InGaAlP₃ [P3m1, #156], shear strain of +2.4% between the [11̄00] and [0001] directions; GFN1-xTB (tight binding); elastic strain energy: 1.202 meV/atom; shear stress: 0.701 GPa
KScZr₂O₆ [Amm2, #38], at 8 gigapascals; DFT (PBEsol); average volume per atom: 13.2 A^3/atom
hexagonal WO₃ [P6/mmm, #191]; DFT (r2SCAN); elastic stiffness constant C44: 64.14 GPa; Poisson's ratio (Hill): 0.242; vL (polycrystal): 7.456 km/s; shear sound speed (polycrystalline): 4.352 km/s; Debye temperature from elastic wave velocities: 583.2 K; vs experiment: WO3 (phase not stated): Debye temperature 380 K (1 to 55 K, calorimetric, heat capacity)
Al4TeSeS2 [P3m1]; DFT (LDA) (remark: doubtful: the gap is so narrow that the bands may be inverted); effective mass of electrons: 0.45 m0
HfSiO₄ [P4̄m2, #115]; hybrid DFT (HSE06); calculated minimum direct band gap: 4.119 eV
ScBCO, sheet; GLLB-SC; hole conductivity effective mass (directional harmonic mean): 0.502 m0
ZnPbS2 [P4mm]; MACE-MPA-0 (machine-learned potential); average volume per atom: 25.2 A^3/atom
tetragonal BaTiO3 [P4mm], -0.75% biaxial strain in the (001) plane; DFT (PBEsol) (remark: doubtful); lowest zone-center optical phonon frequency (negative if imaginary): 69.52 1/cm
SrCd3Se4 [Pm-3m]; PET-OMat-S (machine-learned potential); average volume per atom: 25.9 A^3/atom
ZnPb3O4 [P4mm], -0.5% uniaxial strain along [100]; r2SCAN+rVV10; average volume per atom: 17.9 A^3/atom
PbGeS₂Se₂, 2D form, both in-plane lattice constants changed by +2.4%; PET-MAD-S 1.6 (machine-learned potential); elastic strain energy: 11.74 meV/atom; average in-plane stress (tensile positive): 1.870 N/m
Sc₃InAlN₅ [I4mm, #107], +1% isotropic strain within the (110) plane; DFT (PBEsol); elastic strain energy: 2.540 meV/atom; average of the two in-plane principal stresses (tension taken as positive): 3.808 GPa
Nb₂TaPdSi₄ [Pm, #6]; MS2; density of states within about 0.2 eV of the Fermi energy: 0.416 states/eV per atom
Co5Pt2Cu [P3m1], +1.5% biaxial strain in the (0001) plane; DFT (PBE); calculated bandgap energy: 0.00 eV
TiO2 [P3221]; DFT (PBE); lowest zone-center optical phonon frequency (negative if imaginary): 20.42 1/cm; mean high-frequency relative permittivity: 3.657; direction-averaged n(0): 1.912; ne − no: 0.036; vs experiment: TiO2 (anatase, I41/amd): refractive index 2.52 (mean index); TiO2 (phase not stated): size of the birefringence 0.287 (single crystal); TiO2 (rutile, P42/mnm): electronic permittivity 7.37 (weighted mean over directions)
Ge₂SbAlS₅, 2D form, both in-plane lattice constants changed by -0.8%; DFT (PBEsol); calculated bandgap energy: 0.46 eV